Simulation summary

| crystal | system | theory | result |
|---|---|---|---|
| aqueous [TaOCl2(OH)3]²⁻ | distorted octahedral, singlet | ωB97M-V/SMD//B3LYP-D4 with no outer waters | minimum tantalum–chlorine Wiberg bond index 0.28; largest Wiberg index of any bond between tantalum and chlorine 0.51; Ta–oxo Wiberg bond index 1.67; Wiberg index W_Ta–OH 0.74 |
| [TaCl2(OH)3(H2O)](aq) | octahedral, singlet | ωB97M-V/SMD//B3LYP-D4 with no outer waters | minimum tantalum–chlorine Wiberg bond index 0.64; largest Wiberg index of any bond between tantalum and chlorine 0.68; lowest Wiberg index between tantalum and a hydroxo ligand 0.94; highest Wiberg bond index (WBI) between Ta and a hydroxide ligand 1.08; Wiberg bond index between tantalum and the aqua ligand 0.31 |